First-principles data

At the r²SCAN level, a neutral Rh_Al center (site 4 of 4) in monoclinic Al₇Ni₅Rh₂ (P2/m, #10) (28-atom supercell) shows a density of states within about 0.4 eV of the Fermi level of 0.499 states/eV per atom.